DFT results

compound & space group & system & theory & remark & me* [m_e] \\
\hline
ordered Sb2S1.5Te1.5 & P21/m & - & r²SCAN & - & 0.23 \\
Sr2HfTiO6 & I4/m & - & RPBE & doubtful & 0.83 \\
Sn2SSe & Amm2 & sheet, 2 layers & rev-vdW-DF2 & - & 0.11 \\
In2ScGaAl2N6 & Cm & - & LAK & - & 0.25 \\
Sn2GeSe6 & P-31m & freestanding sheet, 1 monolayer & PBE & - & 0.31 \\
HfSSe & Cm & freestanding sheet, 1 monolayer & r2SCAN+D3(BJ) & doubtful & 0.41 \\
NaLiTa2O6 & R3 & - & PBE & doubtful & 0.87 \\
half-Heusler LuNiSb & - & - & r2SCAN+rVV10 & - & 0.69 \\